Simulation summary

Formula  Case  Method  Remark  Result
3C-SiC  Zn_Si, 3C polytype, charge +1, spin 3/2, about Td symmetry, nucleus: C with 4 Si at 1.88 to 1.89 Å, 6.02 Å from the atom with the most spin, mean of 12 alike  HSE  -  ¹³C Fermi contact term a 0.41 MHz; axial component b of the carbon-13 hyperfine tensor (A∥ = a + 2b) 0.43 MHz; integrated spin magnetization in the atom's Voronoi volume 0.011 electrons; p-projected spin magnetization within the atom's PAW sphere 0.007 electrons
cubic diamond (C)  Zn_C, charge -1, spin 1/2, about C3v symmetry, nucleus: C with 4 C at 1.51 to 1.56 Å, 4.15 Å from the atom with the most spin, mean of 3 alike  PBEsol on HSE06 geometries  a mean over unlike nuclei or directions  ¹³C Fermi contact term a 3.70 MHz; axial component b of the carbon-13 hyperfine tensor (A∥ = a + 2b) 2.07 MHz; integrated spin magnetization in the atom's Voronoi volume 0.016 electrons